{"compound": "CoRhSrSi2", "space_group": "I-4m2, No. 119", "system": "Sn substituting for Si, substituted fraction x = 1/10", "method": "DFT-HSE06", "average DOS within approximately ±0.4 eV of the Fermi level [states/eV per atom]": 0.237}
{"compound": "(11-20) TiBaF6 surface", "space_group": "R-3m, No. 166", "system": "3.7 Å thick", "method": "PET-MAD-S 1.6 (machine-learned potential)", "surface energy per unit area [J/m2]": 0.3}
{"compound": "ZnNiCoZr", "space_group": "F-43m, No. 216", "system": "neutral antisite Ni on the Co sublattice, 32-atom simulation cell", "method": "DFT-PBEsol", "remark": "doubtful", "net spin magnetic moment per cell [μ_B]": 2.8, "largest local spin magnetic moment μ_spin [μ_B]": 0.387}
{"compound": "Mg2Pt9Ga", "space_group": "P4/mmm", "system": "neutral Pt vacancy (site 1 of 4), 24-atom cell, from the pure elements", "method": "DFT-r2SCAN", "defect formation enthalpy ΔHf [eV]": 1.2}